Task: estimate the r2SCAN result for P substituting for S (site 1 of 3) in Ge2Sb4S3Te5 (Cm) (1 in 9) (remark: doubtful: it includes the strain energy of another functional's geometry).
Answer: substitution energy 0.72 eV

Task: estimate the r2SCAN result for trigonal ordered AgZnIn0.25Ga0.75 (P3m1) (remark: doubtful: the cell and its end members may not have kept one structure).
Answer: energy of mixing from AgZnGa and AgZnIn in the P3m1 structure 5.194 meV/atom

Q: What does r2SCAN give for a (11-20)-oriented surface of rhombohedral Ti3MoC4 (R-3m) (7.6 Å thick)?
A: The density of states within about 0.2 eV of the Fermi level is 0.348 states/eV per atom.

Q: What does HSE06 give for a (1 0 0)-oriented surface of tetragonal La2Au2Ga (P4/mbm) (3.9 Å thick)?
A: The calculated band gap is 0.00 eV.